First-principles data

2H-WSe2 in P63/mmc, N on Se's site next to N on Se's site, 2H polytype, at the measured lattice, charge 0 by DFT-r2SCAN (remark: such values missed their lab check, which had only other elements) -> initial-state Se 3d binding-energy shift from the perfect crystal (mean over 3 atoms 4.3 Å from the defect's centre, the lower in value of 2 sorts there) -0.06 eV, initial-state Se 3d binding-energy shift from the perfect crystal (one atom 4.3 Å from the defect's centre, the higher in value of 2 sorts there) -0.02 eV, initial-state Se 3d binding-energy shift from the perfect crystal (one atom 4.9 Å from the defect's centre) -0.03 eV